DFT results

| Crystal | Space group | Case | Functional | Remark | Largest spin moment on one atom [μB] |
|---|---|---|---|---|---|
| CrPO₄F | C2/c, No. 15 | - | r²SCAN+rVV10 | - | 1.844 |
| lithium chromium fluoride (Li₂CrF₆) | P4₂/mnm, No. 136 | - | LDA+U | - | 1.953 |
| lanthanum tungsten oxide (La₂WO₆) | P2₁/c, No. 14 | Cl_{O} center (site 2 of 3), doped with 8.33% chlorine | AM05 | doubtful: differences from other cells or methods may come from unequal k-meshes, smearings or other settings | 0.544 |
| Rb₅RhSeO₂ | P4/mmm, No. 123 | - | DFT (PBEsol) | - | 0.972 |